Simulation summary

With SevenNet-l3i5 (machine-learned potential), we obtain for AgCuIn₂S₄ (space group I4̄2m, no. 121) a formation energy of -0.46 eV/atom.
Calculations on BeZn₂Ge₃As₆ (space group C2, no. 5) with HSEsol (remark: doubtful) yield a calculated smallest direct gap of 0.575 eV.
Calculations on NaFeTiS₄ (space group Cm, no. 8) (2.5 GPa) with HISS (remark: doubtful) yield a calculated band gap of 1.40 eV.
Calculations on ZrCoAl₅ (space group P4/mmm, no. 123) with DFT-PBEsol yield a volume of 15.8 Å³/atom.
With PET-OMAD-S (machine-learned potential), we obtain for BaMgSi (space group Pnma, no. 62) a shear modulus (Hill average) of 23.87 GPa, a Young's modulus (Hill average) of 58.58 GPa, a Poisson's ratio (Hill average) of 0.227, a longitudinal speed of sound in a polycrystal of 4.148 km/s, a transverse speed of sound in a polycrystal of 2.465 km/s and an elastic Debye temperature of 271.8 K.
With HSEsol, we obtain for MgCdSnS₃ (space group P3m1, no. 156) (lattice parameters set to MgPbSnS₃ values) a calculated smallest direct gap of 1.696 eV.
Calculations on InGaS2 (space group R3m) (+1% uniaxial strain along [0001]) with HSE06+D3(BJ) yield a volume of 23.2 Å³/atom.
With r2SCAN+D4, we obtain for CaCu₂SiS₄ (space group I4̄2m, no. 121) a lowest optical phonon at the zone centre (negative if imaginary) of 66.13 cm⁻¹, a mean electronic relative permittivity of 6.206, a long-wavelength refractive index (mean over directions) of 2.491 and a birefringence (extraordinary less ordinary index) of -0.111.
Calculations on Ba₄Li₃AgP₄ (space group Imm2, no. 44) with DFT-r2SCAN yield a lowest optical phonon at the zone centre (negative if imaginary) of 64.46 cm⁻¹.
With DFT (LDA), we obtain for Be₃HgTe₄ (space group P4̄3m, no. 215) (+1.5% (110) biaxial strain) (remark: doubtful) a static dielectric constant of 11.4.
Calculations on Zn₄InGaO₇ (space group P6₃/mmc, no. 194) (+1% uniaxial deformation along [11̄00]) with DFT-PBEsol yield a calculated smallest direct gap of 0.961 eV.
Calculations on KTlIn₂Cl₄ (space group P2/m, no. 10) with vdW-DF2 (remark: doubtful) yield a mean electron effective mass of 0.45 m_e.